Calculated properties

When the gas-phase dissociative electron attachment e⁻ + AlMe2Ph → AlMePh + CH3⁻ is calculated with PBE0-D3(BJ)//ωB97X-D3(BJ) (remark: not checked against measurements), the thermochemical threshold at 0 K is 3.50 eV.

When an O atom (of a hydroxyl; neighbours Ga at 1.90 Å (which has 4 O), Ga at 1.91 Å (5 O); H at 1.014 Å; 1.01 Å from the defect) at an O vacancy holding two H (charge +2; as one H on metal and a hydroxyl; the missing O was bonded to 4 Ga; nearest metals Ga at 1.8 Å, Ga at 2.1 Å, Ga at 2.2 Å, Ga at 2.4 Å and Ga at 3.3 Å) in amorphous Ga<sub>2</sub>O<sub>3</sub> (a-Ga<sub>2</sub>O<sub>3</sub>) is calculated with r2SCAN ΔSCF (remark: a learned potential made the glass; without the cell's charged background, about 0.2 eV higher per unit of positive charge), the O 1s BE shift vs. mean O BE of the defect-free film is 1.60 eV.

We ran transition-state theory on optB88-vdW//r2SCAN+rVV10 on the reaction [C2H5O]* + Ru(EtCp)2 → EtCp* + [C2H5O]Ru(EtCp) (Ru(EtCp)2 = bis(ethylcyclopentadienyl)ruthenium) at a full inhibitor layer of ethanol (bound by EtOH + OH* → C2H5O* + H2O; 4.7 per nm²) on amorphous Ta2O5 with 4.7 OH per nm² (1.27 nm² cell, gas at 10 Pa) (remark: not checked against measurements; from a constrained structure, not a true saddle; one patch of a glass that a learned potential made; the products lie above the transition state; the separated products may be too high; the slab has a lower form; with estimated vibrations) and found that its lg(r<sub>net</sub> / s⁻¹) per site, competing pathways excluded, T = 150 °C is -25.4, its lg(r<sub>net</sub> / s⁻¹) per site, competing pathways excluded, T = 250 °C is -20.9 and its lg(r<sub>net</sub> / s⁻¹) per site, competing pathways excluded, T = 350 °C is -17.9.

We ran LAK on r2SCAN geometries on a Ga atom (bonded to 4 O; 3.94 Å from the defect) at an O vacancy (charge 0; the missing O was bonded to 1 In and 3 Ga; nearest metals Ga at 1.3 Å, In at 2.2 Å, Ga at 2.4 Å, Ga at 3.0 Å and In at 3.5 Å) in amorphous indium-gallium oxide (1:5 In:Ga) (remark: such values missed their lab check; a learned potential made the glass) and found that its C_Q(⁷¹Ga) is 23.1 MHz.

We ran HSE06 hybrid DFT on the (110) twin boundary in monoclinic HfO2 (remark: from thin grains and few k-points, so it can be tenths of an eV off; a lower structure may exist) and found that its computed band gap E<sub>g</sub> is 5.87 eV, its highest occupied level relative to the bulk valence band maximum is 0.05 eV and its lowest unoccupied state relative to the bulk CB minimum is 0.20 eV.

When the reaction CHCCHCO* → CCCHCO* + H* on Si-terminated CoSi2(111) is calculated with rev-vdW-DF2 (remark: this method missed its lab check), the activation barrier relative to the adsorbed reactant is 1.46 eV and the E<sub>TS</sub> − E(gas-phase reactant) is -1.70 eV.

We ran RPBE-D3//r2SCAN+rVV10 on atomic O adsorbed on chlorinated rutile TiO2(110), with 2.6 terminal Cl and 2.6 bridging Cl per nm² (coverage 0.87 per nm²) (remark: not checked against measurements; depends on the slab's thickness; a bond of the surface opens) and found that its E<sub>ads</sub> (negative for stable adsorption) is -3.12 eV and its E<sub>ads</sub> (vs. ½ O<sub>2</sub>) is -0.22 eV.

We ran CCSD(T)//ωB97X-D3(BJ) on dissociative ionization of gaseous GaBr<sub>3</sub>(C<sub>2</sub>H<sub>4</sub>) into GaBr<sub>2</sub>(C<sub>2</sub>H<sub>4</sub>) + Br⁺ + 2 e⁻ by electron impact (remark: not checked against measurements) and found that its thermochemical threshold at 0 K is 15.19 eV.

When C<sub>i</sub> migration in molybdenum (Mo) [#229] (at the highest saddle for diffusion in three dimensions, C next to 4 Mo) is calculated with r2SCAN meta-GGA (remark: rough, from a coarse k-mesh), the relaxation volume is 9.2 Å^3.

When a free-standing (101) film of 6 cation layers cut from tetragonal (P42/nmc) HfO2 (indexed on a 3.6 × 3.6 × 5.2 Å cell, 1×2 cell, bare, doped with 2 Al for Hf and 1 O vacancy per 89 Å² cell, dopants in the middle layers) is calculated with PBEsol on r2SCAN+rVV10 geometries (remark: not checked against measurements; the doped film is only metastable), the solution energy relative to corundum and monoclinic HfO<sub>2</sub> is 0.775 eV per Al and the abs. change in face-to-face E<sub>vac</sub> offset (doped vs. undoped) is 0.18 eV.

When ruthenium atoms randomly occupying aluminum lattice sites in ruthenium monoaluminide (RuAl) [#221] (2.8 per 100 lattice sites, or 6% of the Al sites) is calculated with r2SCAN on PBEsol geometries (remark: run without spin, though such a defect may be magnetic), the approx. Ru share of PDOS(E<sub>F</sub>) is 100 % and the approx. Al share of PDOS(E<sub>F</sub>) is 0.0 %.

We ran r2SCAN+rVV10 on MoOCl4 adsorbed on bare TiN(100) (coverage 0.86 per nm², intact) (remark: partly dissociated, with a bond stretched by over 18%) and found that its shortest bond from adsorbate Cl to surface Ti is 2.42 Å, its shortest bond from adsorbate Mo to surface N is 2.21 Å, its shortest bond from adsorbate O to surface Ti is 1.75 Å, its largest Mo-O bond length change upon adsorption is 0.352 Å and its largest Mo-Cl bond length change upon adsorption is 0.206 Å.